At the r²SCAN level, CaGe₂RhY [C2/m] shows a plasma frequency of 2.29 eV, an rms Fermi velocity ⟨v_F²⟩^(1/2) of 3.17 ×10⁵ m/s, a product of electrical resistivity ρ and carrier mean free path λ of 32.1 ×10⁻¹⁶ Ω m², a lowest Drude plasma frequency of 1.60 eV, a largest principal value of ω_p of 2.83 eV and a ρλ product along the best axis of 21.3 ×10⁻¹⁶ Ω m². At the r²SCAN level, AlFe₂InRh₄ [P4/mmm] shows a plasma frequency of 4.52 eV, an rms Fermi velocity ⟨v_F²⟩^(1/2) of 5.09 ×10⁵ m/s, a product of electrical resistivity ρ and carrier mean free path λ of 16.4 ×10⁻¹⁶ Ω m², a lowest Drude plasma frequency of 4.25 eV, a largest principal value of ω_p of 5.01 eV and a ρλ product along the best axis of 12.8 ×10⁻¹⁶ Ω m².